First-principles data

Task: estimate the PET-OMat-S (machine-learned potential) result for cesium lead trichloride (space group Pm3̄m, No. 221) (in the unit cell of CsPbBr₃).
Answer: Voigt–Reuss–Hill shear modulus 7.21 GPa, modulus of elasticity (Hill average) 17.48 GPa, second-order elastic constant C11 23.73 GPa, second-order elastic constant C12 3.35 GPa, second-order elastic constant C44 5.70 GPa and Hill-averaged Poisson ratio 0.213
Measurements on unstrained CsPbCl3 (cubic perovskite, Pm-3m) find a shear modulus of 5.67 GPa (323 K, Hill average of single-crystal constants, pulse ultrasonic elastic constants) and a Poisson's ratio of 0.373 (single crystal, 323 K, isotropic Hill average from single-crystal elastic constants, ultrasonic pulse).

Q: What does PET-OMAD-S (machine-learned potential) give for LaIn2N3 (space group P-3m1)?
A: The Voigt–Reuss–Hill shear modulus is 95.99 GPa, the modulus of elasticity (Hill average) is 237.1 GPa, the second-order elastic constant C11 is 297.5 GPa, the second-order elastic constant C12 is 102.2 GPa, the second-order elastic constant C13 is 37.02 GPa and the second-order elastic constant C33 is 395.9 GPa.

Q: What does GFN1-xTB (tight binding) give for ordered Ge₀.₇Si₀.₃ (space group R3m, No. 160)?
A: The Voigt–Reuss–Hill shear modulus is 37.22 GPa, the modulus of elasticity (Hill average) is 95.51 GPa, the second-order elastic constant C11 is 128.4 GPa, the second-order elastic constant C12 is 49.17 GPa and the second-order elastic constant C13 is 43.15 GPa.

Task: estimate the PET-OMat-S (machine-learned potential) result for ordered Sn₀.₁₂₅Si₀.₈₇₅C (space group P3m1, No. 156).
Answer: Voigt–Reuss–Hill shear modulus 150.4 GPa, modulus of elasticity (Hill average) 357.1 GPa, second-order elastic constant C11 415.3 GPa, second-order elastic constant C12 86.18 GPa, second-order elastic constant C13 57.93 GPa and second-order elastic constant C33 476.8 GPa